First-principles data

Q: What does TPSS give for tetragonal SnSc2Se4 (space group I-4m2, tetragonal) (remark: doubtful: it includes the strain energy of another functional's geometry)?
A: The formation enthalpy is -1.31 eV atom⁻¹.

Task: estimate the GGA-PBEsol result for tetragonal MnCo7 (space group P4/mmm, tetragonal) (ε_biax = -1.2% in the (001) plane).
Answer: electronic DOS in a window of about ±0.2 eV centered on the Fermi energy 1.456 states/eV per atom, spin polarization ratio near the Fermi energy -18.76 %, maximum spin magnetic moment on a single atom 1.702 μB and average in-plane normal stress (+ tensile, − compressive) -3.946 GPa

Q: What does GGA-PBE give for MgZn7O8 (space group Pm) (+1.6% biaxial strain in the (010) plane)?
A: The longest O bond length in the first coordination shell is 2.029 Å and the lattice strain Δd/d_0 of the (010) planes is -1.584 %.

In the lab, ZnS (zincblende, F-43m) shows a formation enthalpy of -206 kJ/mol, or -1.068 eV/atom (298.15 K).
Task: estimate the PET-OMAD-S (machine-learned potential) result for 4H-ZnS (space group P63mc, hexagonal) (initial space group P63mc, form 2).
Answer: formation enthalpy -0.83 eV atom⁻¹